crystal & system & functional & remark & peak cross-section of the O K-edge absorption (1st of 3 peaks) [Mb] & peak cross-section of the O K-edge absorption (2nd of 3 peaks) [Mb] & peak cross-section of the O K-edge absorption (3rd of 3 peaks) [Mb] \\
\hline
amorphous InGaZnO4 (cooled at 3 K/ps) & O atom (neighbours Zn at 1.91 Å (which has 4 O), Zn at 1.97 Å (4 O), In at 2.08 Å (5 O), In at 2.56 Å (6 O)), defect-free, quenched sample 2, 1 eV broadening, energy scale calibrated to ZnO's measured peak & r2SCAN with a full core hole & not checked against measurements; a learned potential made the glass & 0.84 & 0.63 & 0.68 \\